DFT results

cubic elemental silicon (Si) (Fd-3m), C substituting for Si at the vacancy-type Frank partial dislocation, Burgers vector 1/3⟨111⟩, line along ⟨110⟩, fault plane (111), core structure: 5/7 ring, with every atom fourfold, one defect per 15.4 Å of line by r²SCAN (remark: this method missed its lab check) -> binding energy to the dislocation in charge state 0 (positive = attractive) 1.70 eV
hexagonal gallium mononitride (GaN) (P63mc), substitutional P on the N site at a perfect basal ⟨a⟩ screw dislocation, Burgers vector 1/3⟨11-20⟩, line along ⟨11-20⟩, core structure: shuffle set, in the middle of a six-membered ring, one defect per 12.7 Å of line by HSE06 on r2SCAN geometries (remark: the same calculation in r2SCAN missed its lab check in Si) -> binding energy to the dislocation (positive = attractive) at a Fermi level 0.16 eV above the VBM 3.37 eV, binding energy to the dislocation (positive = attractive) at a Fermi level 2.98 eV above the VBM 1.11 eV
cubic carborundum (SiC) (F-43m), helium interstitial at the Si-core Lomer edge dislocation, Burgers vector 1/2⟨110⟩, line along ⟨110⟩, glide plane (001), core structure: 5/7 ring, one defect per 12.3 Å of line by dielectric-dependent r2SCAN hybrid on r2SCAN geometries (remark: the same calculation in r2SCAN missed its lab check in Si; the crystal between the cell's cores is strongly sheared) -> binding energy to the dislocation in charge state 0 (positive = attractive) 1.51 eV
Al (Fm-3m), In on Al's site at the 1/2⟨110⟩ 60° dislocation, Burgers vector 1/2⟨110⟩, line along ⟨110⟩, glide plane (111), one defect per 8.5 Å of line by PBEsol (remark: the same calculation in r2SCAN missed its lab check) -> defect–dislocation binding energy, positive for attraction 0.35 eV
cubic gallium monoarsenide (GaAs) (F-43m), Ni substituting for Ga at the Ga core of an intrinsic (vacancy-type) Frank partial, Burgers vector 1/3⟨111⟩, line along ⟨110⟩, fault plane (111), lowest core structure found, one defect per 16.0 Å of line by r²SCAN (remark: this method missed its lab check in Si) -> binding energy to the dislocation (positive = attractive) at a Fermi level 0.09 eV above the VBM 0.81 eV, binding energy to the dislocation (positive = attractive) at a Fermi level 0.85 eV above the VBM 0.94 eV
cubic gallium monophosphide (GaP) (F-43m), substitutional Si on the Ga site at the P core of the Lomer edge dislocation, Burgers vector 1/2⟨110⟩, line along ⟨110⟩, glide plane (001), core structure: 5/7 ring, one defect per 15.4 Å of line by r²SCAN (remark: this method missed its lab check in Si; includes the potential of a charged line, which depends on the cell; the crystal between the cell's cores is strongly sheared) -> binding energy to the dislocation (positive = attractive) at a Fermi level 0.34 eV above the VBM 0.27 eV, binding energy to the dislocation (positive = attractive) at a Fermi level 1.14 eV above the VBM 0.27 eV
hexagonal zinc monoxide (ZnO) (P63mc), Cu_i at the mixed-type threading dislocation (b = a+c), Burgers vector 1/3⟨11-23⟩, line along [0001], glide plane (1-100), lowest core structure found, one defect per 10.4 Å of line by r²SCAN (remark: this method missed its lab check in Si; may not be converged with the cell's size) -> binding energy to the dislocation (positive = attractive) at a Fermi level 0.11 eV above the VBM 1.69 eV, binding energy to the dislocation (positive = attractive) at a Fermi level 1.19 eV above the VBM 1.69 eV
cubic molybdenum (Mo) (Im-3m), yttrium replacing molybdenum at the 71-degree mixed (1/2)⟨111⟩ dislocation, Burgers vector 1/2⟨111⟩, line along ⟨111⟩, glide plane (110), one defect per 8.1 Å of line by PBEsol (remark: the same calculation in r2SCAN missed its lab check in other metals; a better site may be missing) -> defect–dislocation binding energy, positive for attraction 1.43 eV
Nb (Im-3m), interstitial N at the 1/2⟨111⟩ screw dislocation, Burgers vector 1/2⟨111⟩, line along ⟨111⟩, one defect per 8.5 Å of line by PBEsol (remark: the same calculation in r2SCAN missed its lab check in other metals) -> defect–dislocation binding energy, positive for attraction 0.16 eV
cubic zinc monosulfide (ZnS) (F-43m), Cl substituting for S at an undissociated screw dislocation, Burgers vector 1/2⟨110⟩, line along ⟨110⟩, core structure: shuffle set, in the middle of a six-membered ring, one defect per 15.2 Å of line by dielectric-dependent r2SCAN hybrid on r2SCAN geometries (remark: the same calculation in r2SCAN missed its lab check in Si; the core shifts or is rebuilt, so it depends on the defects' spacing) -> binding energy to the dislocation in charge state +1 (positive = attractive) 0.57 eV
C (Fd-3m), S on C's site at the Lomer edge dislocation, Burgers vector 1/2⟨110⟩, line along ⟨110⟩, glide plane (001), core structure: 5/7 ring, one defect per 10.1 Å of line by r²SCAN (remark: this method missed its lab check in Si; the crystal between the cell's cores is strongly sheared) -> binding energy to the dislocation (positive = attractive) at a Fermi level 0.05 eV above the VBM 3.41 eV, binding energy to the dislocation (positive = attractive) at a Fermi level 3.5 eV above the VBM 7.21 eV
cubic elemental iron (Fe) (Im-3m), substitutional Ni (Fe site) at the 1/2⟨111⟩ dislocation of screw character, Burgers vector 1/2⟨111⟩, line along ⟨111⟩, one defect per 7.4 Å of line by r2SCAN on RPBE geometries (remark: this method missed its lab check; relaxed with another moment than this method's; functionals differ widely in iron) -> defect–dislocation binding energy, positive for attraction -0.16 eV